mBEEF run on TiFe7 (Im-3m), neutral vacant Fe site (next to 8 Fe), 32-atom cell, Ti-rich (remark: doubtful: it includes the strain energy of another functional's geometry) finished: formation enthalpy = 2.1 eV
r²SCAN run on Sn2Ge2Se3Te (Pm), substitutional Bi impurity at the Te site (3-fold site), 1 in 4 (remark: doubtful: it includes the strain energy of another functional's geometry) finished: substitution energy E_sub = 1.4 eV
r²SCAN run on Sr2NiPdIn2 (Pmn21) finished: mean Ni–neighbor distance (9 nearest neighbors) = 3.024 Å
GGA-PBEsol run on CaPt2Zn (C2/m), neutral vacant Zn site (site 1 of 2), 36-atom cell, from the pure elements (remark: doubtful: it relaxed to a cell whose proportions differ from the given one's by over 8%) finished: formation enthalpy = 2.1 eV
r²SCAN run on Pb7S2Se2Te3 (P-1), substitutional Al impurity at the Pb site (next to 2 S and 4 Se), 1 in 14 finished: calculated max. energy gap near EF = 0.893 eV, calculated occupied-unoccupied gap = 0.000 eV
PET-OMat-S (machine-learned potential) run on Ag4Si (Cc), Al substituting for Si, 1 in 6 finished: substitution energy E_sub = -0.2 eV
HSE run on Ba4C2N4Br2ICl (P1) finished: density ρ = 4.126 g/cm³, average distance from each atom to its closest neighbor = 2.256 Å, lattice parameter along the a axis = 5.648 Å, b-axis lattice constant = 8.734 Å, length of lattice vector c = 9.246 Å, mean I–neighbor distance (4 nearest neighbors) = 3.414 Å
HSE run on Hf3NbCN2 (I4mm), (100) surface, 11.2 Å film finished: workfunction = 3.0 eV
AM05 run on Pt4AuCu (P4/mmm), (110) surface plane, 3.9 Å film (remark: doubtful: it includes the strain energy of another functional's geometry) finished: surface energy σ = 2.3 J/m²
r²SCAN run on Zr3TiNb2N6 (P1) finished: DOS within ~0.4 eV of EF = 0.363 states/eV per atom
r²SCAN+D3(BJ) run on La2H2Cl3I (P3m1), neutral La interstitial, 32-atom cell, from the pure elements (remark: doubtful: the cells may differ in a second way, such as a distortion that only some of them made, so their differences needn't come from the stated change) finished: formation enthalpy = 1.3 eV
rVV10 run on skippenite (Bi2Se2Te), substitutional Ru impurity at the Bi site, 1 in 14 finished: substitution energy E_sub = 1.4 eV